{"compound": "amorphous InGaZnO4 of low density (5.53 g/cm³)", "system": "O atom (bonded to 1 In, 1 Ga and 2 Zn at 1.87 to 2.29 Å), defect-free, quenched sample 6", "method": "r2SCAN with semicore states", "remark": "such values missed their lab check; a learned potential made the glass", "¹⁷O QCC (C_Q) [MHz]": 1.46}